formula; space group; theory; result
Nb7Au; P4/mmm; r2SCAN; "absorption of a small sphere in water (400 to 700 nm) 13 μm²/μm³; absorption of a small sphere in water (700 to 1350 nm) 3.3 μm²/μm³"
MgAgAl; Imma; r2SCAN; "unscreened plasma energy of free electrons 5.46 eV; least unscreened plasma energy over polarisations 5.34 eV; lowest plasmon 11.76 eV; plasmonic quality −ε1/ε2 at 633 nm 0.61; sunlight absorbed by an opaque piece 28 %; daylight through a 10 nm film 14 %"